{"formula": "alpha-FeSi2(110) surface", "case": "d_slab = 9.5 Å", "xc": "HISS", "electronic density of states near the Fermi level (within about 0.2 eV) [states/eV per atom]": 0.247}
{"formula": "Ti4NiGe3", "sg": "I4/mcm", "case": "(101) surface, 11.0 Å film", "xc": "HSE", "electronic density of states near the Fermi level (within about 0.2 eV) [states/eV per atom]": 0.374, "degree of spin polarisation around EF [%]": 6.33, "largest local magnetic moment (spin contribution) [μ_B]": 1.182}
{"formula": "TaZrSi(100) surface", "sg": "P4/nmm, no. 129", "case": "d_slab = 9.5 Å", "xc": "vdW-DF3-opt2", "electronic density of states near the Fermi level (within about 0.2 eV) [states/eV per atom]": 0.874}
{"formula": "MoP2(100) surface", "sg": "Cmc21, no. 36", "case": "d_slab = 6.2 Å", "xc": "MS-PBEl", "electronic density of states near the Fermi level (within about 0.2 eV) [states/eV per atom]": 0.735}
{"formula": "Al4NiSc(110) surface", "sg": "P21/m, no. 11", "case": "d_slab = 11.4 Å", "xc": "HSE", "electronic density of states near the Fermi level (within about 0.2 eV) [states/eV per atom]": 0.342}
{"formula": "Sc4PdGa3", "sg": "P4/mmm", "case": "(110) surface, 7.0 Å film", "xc": "HSE", "electronic density of states near the Fermi level (within about 0.2 eV) [states/eV per atom]": 0.715}
{"formula": "Cu2LaMg", "case": "thin (10-10)-oriented layer, thickness ~8 Å, Co replacing the outermost Cu atoms", "xc": "r²SCAN", "electronic density of states near the Fermi level (within about 0.2 eV) [states/eV per atom]": 0.602, "degree of spin polarisation around EF [%]": -12.84, "largest local magnetic moment (spin contribution) [μ_B]": 1.657}
{"formula": "Ga2ZnPt2(100) surface", "sg": "P4/mbm, no. 127", "case": "d_slab = 6.9 Å", "xc": "GGA-PBEsol", "electronic density of states near the Fermi level (within about 0.2 eV) [states/eV per atom]": 0.301}
{"formula": "CoTi2(100) surface", "sg": "I4/mmm, no. 139", "case": "d_slab = 11.8 Å", "xc": "HSE", "electronic density of states near the Fermi level (within about 0.2 eV) [states/eV per atom]": 0.412, "degree of spin polarisation around EF [%]": 13.58, "largest local magnetic moment (spin contribution) [μ_B]": 1.627}
{"formula": "ordered Zr0.5Ti0.5Ge0.5Si1.5", "sg": "C2, no. 5", "xc": "LDA", "electronic density of states near the Fermi level (within about 0.2 eV) [states/eV per atom]": 0.368}
{"formula": "AuNiPd2", "sg": "P4/mmm, no. 123", "xc": "HSE12", "electronic density of states near the Fermi level (within about 0.2 eV) [states/eV per atom]": 0.274, "degree of spin polarisation around EF [%]": -27.58, "largest local magnetic moment (spin contribution) [μ_B]": 1.535}
{"formula": "ZnTiZr4", "sg": "Cmmm, no. 65", "xc": "mBEEF", "electronic density of states near the Fermi level (within about 0.2 eV) [states/eV per atom]": 1.218}
{"formula": "MoSi2-type AlAu2(101) surface", "case": "d_slab = 15.6 Å", "xc": "vdW-DF", "electronic density of states near the Fermi level (within about 0.2 eV) [states/eV per atom]": 0.230}
{"formula": "FeRhSe2", "sg": "P-4m2", "xc": "HSE06+D3(BJ)", "electronic density of states near the Fermi level (within about 0.2 eV) [states/eV per atom]": 0.293, "Fermi velocity averaged over the Fermi surface [10⁵ m/s]": 5.695}
{"formula": "Ga3Pt3Sc(10-11) surface", "sg": "R-3, no. 148", "case": "d_slab = 11.0 Å", "xc": "GGA-PBEsol", "electronic density of states near the Fermi level (within about 0.2 eV) [states/eV per atom]": 0.393}
{"formula": "Ga3MnLa3Ge2(10-10) surface", "sg": "P-62m, no. 189", "case": "d_slab = 18.7 Å", "xc": "TASK", "remark": "not the ground state", "electronic density of states near the Fermi level (within about 0.2 eV) [states/eV per atom]": 0.429, "degree of spin polarisation around EF [%]": -11.89, "largest local magnetic moment (spin contribution) [μ_B]": 3.916}
{"formula": "Ga3Ni2Ca2(100) surface", "sg": "C2/m, no. 12", "case": "d_slab = 13.4 Å", "xc": "GGA-PBEsol", "electronic density of states near the Fermi level (within about 0.2 eV) [states/eV per atom]": 0.584}
{"formula": "In2AuPd(110) surface", "sg": "P4/mmm, no. 123", "case": "d_slab = 7.0 Å", "xc": "r²SCAN+SOC", "remark": "doubtful: the k-mesh, or the interpolation on it, may be too coarse", "electronic density of states near the Fermi level (within about 0.2 eV) [states/eV per atom]": 0.362}
{"formula": "PdTa2(010) surface", "sg": "Fmmm, no. 69", "case": "d_slab = 12.8 Å", "xc": "MS0", "electronic density of states near the Fermi level (within about 0.2 eV) [states/eV per atom]": 0.820}
{"formula": "Bi2Pd4Sr", "case": "thin (001)-oriented layer, about 11 Å thick, orientation given in the ordered crystal's axes, with arsenic in place of the outermost bismuth", "xc": "N12", "electronic density of states near the Fermi level (within about 0.2 eV) [states/eV per atom]": 0.609}
{"formula": "HfTaNiSi2", "sg": "C2/m", "case": "(010) surface, 5.7 Å film", "xc": "HSE", "electronic density of states near the Fermi level (within about 0.2 eV) [states/eV per atom]": 0.608}
{"formula": "K2NiF4-type AgCs2F4", "sg": "I4/mmm, no. 139", "xc": "r²SCAN", "electronic density of states near the Fermi level (within about 0.2 eV) [states/eV per atom]": 0.447}
{"formula": "Al2AuBaGe(100) surface", "sg": "I4mm, no. 107", "case": "d_slab = 13.3 Å", "xc": "HSE", "electronic density of states near the Fermi level (within about 0.2 eV) [states/eV per atom]": 0.387}
{"formula": "Ti3Co2Cu", "sg": "P-3m1", "xc": "GGA-PBEsol", "electronic density of states near the Fermi level (within about 0.2 eV) [states/eV per atom]": 1.047, "degree of spin polarisation around EF [%]": 18.04, "G_VRH [GPa]": 47.20, "Hill-averaged Young's modulus [GPa]": 129.8, "c11 [GPa]": 244.5, "c12 [GPa]": 143.7}